We ran PBEsol ΔSCF on r2SCAN+rVV10 geometries on a C atom (in CH2O; bonded to 2 H and O, and to O of the surface) of reacted HCHO (inserted into a surface Si-O bond) on amorphous SiO2 with a surface OH density of 4.1 nm⁻² (coverage 0.69 per nm²) (remark: not checked against measurements; one small patch, and a learned potential made the glass; the surface is metastable, as it has a lower form; other products may be lower) and found that its C 1s photoelectron binding-energy shift ΔE_b, taking C bonded to 2 H and O in gaseous HCHO as zero is -0.37 eV.